transition-state theory on RPBE//r²SCAN+rVV10 run on OH-terminated α-Al2O3(0001) with a bridging-OH coverage of 15.3 per nm², reaction Fe(CO)5 → Fe(CO)4* + CO (neutral ligand's displacement), 1.37 nm² cell (remark: not checked against measurements) finished: log10 of the rate of crossing the barrier in s⁻¹ (from the gas at 1 Torr, per free site, 100 °C) = -29.4, log10 of the rate of crossing the barrier in s⁻¹ (from the gas at 1 Torr, per free site, 200 °C) = -22.8, log10 of the rate of crossing the barrier in s⁻¹ (from the gas at 1 Torr, per free site, 300 °C) = -18.5, log10 of the rate of crossing the barrier in s⁻¹ (from the gas at 1 Torr, per free site, 400 °C) = -15.4